{"formula": "thortveitite-type Sc2Ge2O7", "case": "tungsten at the germanium position (W_Ge), site fraction 1/6", "xc": "PBEsol", "computed largest gap near EF [eV]": 3.697, "computed E_gap (HOMO-LUMO) [eV]": 0.147}
{"formula": "BaYNO (100) surface", "sg": "Pca21", "case": "3.6 Å thick film", "xc": "mBEEF", "computed direct gap Eg,dir [eV]": 1.138}
{"formula": "SrPd2InSn", "case": "(100) film, about 9 Å thick (on the ordered crystal's own axes), with Si for the outermost Sn", "xc": "HSEsol", "average DOS within approximately ±0.2 eV of the Fermi level [states/eV per atom]": 0.451}
{"formula": "V7Ru", "sg": "Im-3m", "case": "neutral vanadium monovacancy (v_V) (next to 2 Ru and 6 V), in the ruthenium-rich limit, using a cell of 32 atoms", "xc": "r2SCAN", "E_f [eV]": 2.87}
{"formula": "V5S8", "sg": "C2/m", "xc": "optB88-vdW", "remark": "doubtful: the cells may be in different spin or electronic states, so their differences needn't come from the stated change", "average DOS within approximately ±0.4 eV of the Fermi level [states/eV per atom]": 0.747}
{"formula": "Cu2ZnI4", "sg": "I-42m", "case": "neutral Cu interstitial, 35-atom cell, from the pure elements", "xc": "LDA", "remark": "doubtful: it includes the strain energy of another functional's geometry", "E_f [eV]": 1.86}
{"formula": "Cs2LaLuS4", "sg": "P-3m1", "case": "hafnium at the lanthanum position (Hf_La), site fraction 1/4", "xc": "PBEsol", "remark": "doubtful", "total spin magnetic moment of the cell [μ_B]": 0.333, "maximum site-projected spin moment [μ_B]": 0.050}
{"formula": "Mn2Au3Al", "sg": "P4mm", "case": "(110) surface, 9.5 Å film", "xc": "r2SCAN", "work function Φ [eV]": 4.55}